With HSE06, we obtain for an O vacancy holding one H in amorphous Ga-Zn oxide (Ga:Zn = 1:2) (mean over 7 sites with 1 Ga + 3 Zn around the site) (remark: a learned potential made the glass; not checked against measurements) an E_a,min of the single hop from H on metal to hydroxyl, q = +1 of 1.37 eV. Calculations on two H sitting in one O vacancy of amorphous In-Zn oxide having In:Zn = 1:5 (averaged over sites) with HSE06 (remark: a learned potential made the glass; not checked against measurements; in r2SCAN it would probably ionise first at some sites; a larger cell would probably lower r2SCAN's barrier at most sites) yield a lowest one-step barrier height ΔE‡ for converting a pair of M–H species to H2 (q = 0) of 1.40 eV. With HISS, we obtain for interstitial hydrogen in low-density amorphous InGaZnO4 (5.24 g/cm³) (averaged over sites) (remark: a learned potential made the glass; not checked against measurements) a lowest barrier for a single proton hop to another O in the +1 charge state of 0.78 eV. With HSE06, we obtain for interstitial H in amorphous In-Ga oxide (In:Ga = 1:2) (mean over 9 sites with 1 In + 1 Ga around the hydroxyl's O) (remark: a learned potential made the glass; not checked against measurements) a lowest barrier for a single proton hop to another O in the +1 charge state of 0.85 eV.